First-principles data

Q: What does r²SCAN give for YFe2Ni in R-3m?
A: The states at the Fermi level per eV per atom of its element (Y 4d) is 0.43, the states at the Fermi level per eV per atom of its element (Fe 3d) is 0.74 and the states at the Fermi level per eV per atom of its element (Ni 3d) is 0.47.

Task: estimate the r²SCAN result for In5Zn2Zr4 in P2/m, no. 10.
Answer: electrons per atom (filled shells, Zr 4d) 3.3, band centre from the Fermi level (filled shells, Zr 4d) -1.69 eV, electrons per atom (filled shells, Zn 3d) 9.9, band centre from the Fermi level (filled shells, Zn 3d) -7.40 eV, electrons per atom (filled shells, In 5s) 1.1 and band centre from the Fermi level (filled shells, In 5s) -6.00 eV

Q: What does r²SCAN give for WPdSrO6 in P312, no. 149?
A: The field gradient Vzz (Sr) is -3.63 ×10²¹ V/m², the field gradient's asymmetry (Sr) is 0.00, the quadrupole coupling size (Sr) is 26.7 MHz, the highest NQR line (Sr) is 4.46 MHz, the field gradient Vzz (W) is 12.3 ×10²¹ V/m² and the field gradient's asymmetry (W) is 0.00.

Task: estimate the r²SCAN result for Cu2MgNd2 in P4/mbm, no. 127.
Answer: electrons per atom (filled shells, Nd 5d) 2.6, band centre from the Fermi level (filled shells, Nd 5d) -1.77 eV, electrons per atom (filled shells, Cu 3d) 9.7 and band centre from the Fermi level (filled shells, Cu 3d) -3.29 eV

Q: What does r²SCAN+rVV10 give for Au2TlRbSe2 in Amm2, no. 38?
A: The nearest neighbours (Au–Se) is 2.44 Å, the nearest neighbours (Tl–Au) is 3.13 Å and the nearest neighbours (Rb–Se) is 3.34 Å.

Q: What does r²SCAN give for Ga2LiKCs4F12 in R-3m, no. 166?
A: The electrons per atom (filled shells, Cs 5p) is 5.9, the band centre from the valence band top (filled shells, Cs 5p) is -4.29 eV, the electrons per atom (filled shells, K 3p) is 6.0, the band centre from the valence band top (filled shells, K 3p) is -9.28 eV, the electrons per atom (filled shells, Ga 4s) is 0.4 and the band centre from the valence band top (filled shells, Ga 4s) is -4.25 eV.

Q: What does r²SCAN+rVV10 give for RbK2AgBr5 in Cmc21?
A: The volume is 33 Å³/atom.

Q: What does r²SCAN give for Rh4La2P3 in I-4m2, no. 119?
A: The reflectance (450 nm) is 47 %, the reflectance (550 nm) is 44 %, the reflectance (633 nm) is 46 % and the reflectance (650 nm) is 46 %.

Task: estimate the r²SCAN shifted to the HSE06 gap result for PuScF6 in Fm-3m, no. 225.
Answer: onset of direct absorption at 10 per μm 5.97 eV, direct absorption at 589 nm 0.00 per μm and efficiency of an ideal solar cell 0.5 μm thick by direct absorption 0.0 %

Task: estimate the r²SCAN result for Ga3RhSc3 in C2/m, no. 12.
Answer: field gradient Vzz (Rh) -7.07 ×10²¹ V/m² and field gradient's asymmetry (Rh) 0.08

Task: estimate the r²SCAN+U result for VSnSbO6 in P4_2nm, no. 102.
Answer: hole mass (in the ab plane) 7.2 m_e

Q: What does r²SCAN give for Au5AgBa8 in I-4, no. 82?
A: The electrons per atom (filled shells, Ba 5p) is 6.0, the band centre from the Fermi level (filled shells, Ba 5p) is -14.53 eV, the electrons per atom (filled shells, Ag 4d) is 9.9, the band centre from the Fermi level (filled shells, Ag 4d) is -5.17 eV, the electrons per atom (filled shells, Au 5d) is 9.9 and the band centre from the Fermi level (filled shells, Au 5d) is -4.75 eV.